| compound | symmetry | theory | static k value |
|---|---|---|---|
| CaAgVO4 | No. 62 | r2SCAN | 11.6 |
| DyCuOSe | No. 129 | r2SCAN | 18.3 |